Computed values

formula, symmetry, system, method, incompressibility [GPa], observed
Li10Fe6V(PO4)8, P1, -, r2SCAN+U, 90, -
hexagonal Al2 Fe1 In2 N1 O6, P6_3mc, -, r2SCAN+U, 200, -
LaPtAl, P-6m2, -, r2SCAN meta-GGA, 89, -
Sr2AuBi, Fm-3m, -, r2SCAN+rVV10, 41, -
B1 lithium bromide, -, -, r2SCAN meta-GGA, 28, "bulk modulus 23.52 GPa (NaCl structure, ultrasonic)"
ZnBeS2, R3m, -, r2SCAN meta-GGA, 86, -
monoclinic indium monoselenide (InSe), C2/m, -, r2SCAN+rVV10, 14, "InSe (γ, R3m): bulk modulus 24 GPa (single crystal, single-crystal XRD)"
monoclinic Fe1 In1 Ni1 O4, P2_1/m, -, r2SCAN+U, 170, -
Sc2InO2, I4/mmm, -, r2SCAN meta-GGA, 68, -
cubic Ge1 Mg4 O8 Si1, F-43m, -, r2SCAN meta-GGA, 183, -
chlorate of potash phase II, -, -, r2SCAN meta-GGA, 19, -
tetragonal Al1 N1 O4, I-4, -, r2SCAN+rVV10, 27, -
BaSrBr4, P21/m, -, r2SCAN meta-GGA, 26, -
orthorhombic Al1 Au2 Ca1, Pnma, -, r2SCAN meta-GGA, 78, -
hexagonal Co1 Ru1, P6_3/mmc, -, r2SCAN meta-GGA, 250, -
tetragonal ScTi14FeC15H, I-4m2, -, DFT (PBEsol), 249, -
Cs3MnCl5, I4/mcm, -, r2SCAN+U, 13, -
triclinic Co1 F6 Fe1, P-1, -, r2SCAN+U, 33, -
orthorhombic H1 Mn1 Pd4, C222, -, r2SCAN meta-GGA, 160, -
hexagonal C1 N1 Sc1 Si1, P6_3mc, -, r2SCAN meta-GGA, 194, -
monoclinic Ir1 O5 Sr2, P2_1/c, -, r2SCAN meta-GGA, 99, -
La3Mn2N5, Immm, -, r2SCAN meta-GGA, 149, -
hexagonal Mn3 Si1 Ti2, P6_3/mmc, -, r2SCAN meta-GGA, 107, -
LaMn3Cr4O12, Im-3, -, r2SCAN meta-GGA, 221, -
hexagonal Ca1 Cu1 Sb1, P6_3/mmc, -, r2SCAN meta-GGA, 58, -
cubic C16 Mn1 Ta15, Im-3m, -, r2SCAN meta-GGA, 319, -
hexagonal strontium telluride (SrTe), P6_3/mmc, -, r2SCAN meta-GGA, 35, SrTe (Fm-3m): bulk modulus 40 GPa
orthorhombic Bi2 Mg10 Te7, Imm2, -, r2SCAN+rVV10, 37, -
rhombohedral Br7 Cd1 Li7 Mn6 S7, R3, -, r2SCAN+U+rVV10, 39, -
cubic Ge1 La1 Li1, F-43m, spin polarisation off, r2SCAN meta-GGA, 55, -
tetragonal In1 Ni4 Pd11, I4/mmm, -, r2SCAN meta-GGA, 179, -
cubic Hf1 O12 Sr4 V3, Im-3m, -, r2SCAN meta-GGA, 189, -